## SrAu2SnSeS3 (P1)
DFT (PBEsol) results
average distance from S to its 2 nearest neighbors: 2.384 Å

## Sb<sub>3</sub>SeS<sub>2</sub> (P1)
rev-vdW-DF2 results
average distance from S to its 2 nearest neighbors: 2.576 Å

## Sb<sub>3</sub>Se<sub>2</sub>S (P1)
rev-vdW-DF2 results
average distance from S to its 2 nearest neighbors: 2.572 Å

## RbAlS<sub>2</sub> (C2/c)
HSE06 hybrid DFT results
average distance from S to its 2 nearest neighbors: 2.251 Å

## Hg<sub>4</sub>Se<sub>3</sub>S (Pm)
r2SCAN+D3(BJ) results
average distance from S to its 2 nearest neighbors: 2.393 Å
average distance from Se to its 2 nearest neighbors: 2.499 Å

## Si<sub>2</sub>SSe<sub>3</sub> (C2/m)
HSE06+D3 results
average distance from S to its 2 nearest neighbors: 2.134 Å

## Si2SO3 (C2)
HSE06 hybrid DFT results
average distance from S to its 2 nearest neighbors: 2.109 Å
average distance from O to its 2 nearest neighbors: 1.618 Å

## Al<sub>4</sub>Te<sub>3</sub>S<sub>3</sub> (Cm)
HSE06 hybrid DFT results
average distance from S to its 2 nearest neighbors: 2.303 Å
average distance from Te to its 2 nearest neighbors: 2.587 Å

## Rb2Al2SeS3 (Pm)
HSE06 hybrid DFT results
average distance from S to its 2 nearest neighbors: 2.251 Å
average distance from Se to its 2 nearest neighbors: 2.384 Å

## Sr2Ag2ZrSe4S (Cm)
HSE06 hybrid DFT results
average distance from S to its 2 nearest neighbors: 2.610 Å
average distance from Se to its 2 nearest neighbors: 2.670 Å

## Ge<sub>2</sub>Te<sub>3</sub>S (C2)
DFT (PBEsol) results
average distance from S to its 2 nearest neighbors: 2.257 Å
average distance from Te to its 2 nearest neighbors: 2.626 Å

## K<sub>4</sub>Au<sub>4</sub>SeS<sub>7</sub> (Imm2)
HSE06 hybrid DFT results
average distance from S to its 2 nearest neighbors: 2.356 Å

## Mo2Sn2Se7S (Pm)
r2SCAN+rVV10 results
average distance from S to its 2 nearest neighbors: 2.430 Å
average distance from Se to its 2 nearest neighbors: 2.613 Å